Sn6Ge3PbSi2(100) surface (C2), 19.9 Å thick film by DFT (PBE) → surface energy γ 0.7 J m-2
Fe5Co3 (Im-3m), neutral V_Co center, in the cobalt-rich limit, using a cell of 32 atoms by DFT (PBEsol) → E_form 2.0 eV
zirconium(III) nitride (ZrN) (P63/mmc), (10-10) facet, 11.0 Å thick film by DFT (PBE) → electronic density of states near the Fermi level (within about 0.2 eV) 0.405 states/eV per atom
RuCoAl2(110) surface (P4/mmm), 10.3 Å thick film by DFT (PBEsol) → surface energy γ 2.5 J m-2
Sc4AlInN6(010) surface (C2/m), 14.1 Å thick film by DFT (PBE) (remark: doubtful: it includes the strain energy of another functional's geometry) → surface energy γ 2.5 J m-2
PbSnTe2 (R-3m) by CHGNet 0.3.0 (machine-learned potential) → V/N 34 Å^3/atom
TaNbP2 (Imm2) by MACE-MPA-0 (machine-learned potential) → V/N 15 Å^3/atom
InGaAl2O6 (R3), Pb_Al center (site 2 of 2), 1 out of 8 by DFT (PBE) → total magnetic moment per cell 0.926 Bohr magnetons, max. atomic spin moment m_s 0.214 Bohr magnetons